Simulation summary

- HgCr2O4 (mercury chromite) (space group I41/amd), biaxially strained by -1% in the (100) plane: DFT-r2SCAN lattice parameter c 8.536 Å, crystal density 7.554 g/cc, mean nearest-neighbour (NN) spacing 2.024 Å, shortest Hg–neighbor distance in the first coordination shell 2.181 Å, d_max from Hg to its first coordination shell 2.187 Å, ε_⊥ (normal to the (100) plane) 1.081 % [expt.: unstrained HgCr2O4 (cubic F, Fd-3m): density 7540 kg/m³]